DFT results

Formula & Space group & System & Functional & Result \\
\hline
hexagonal La2Ni3Si & P-6m2 & - & DFT-LDA & formation energy -0.50 eV per atom \\
rhombohedral Al3As3GaSb & R3m & -1.2% uniaxial strain along [1-100] & DFT (PBEsol) & lowest optical phonon frequency at Γ (imaginary shown as negative) 42.29 cm-1 \\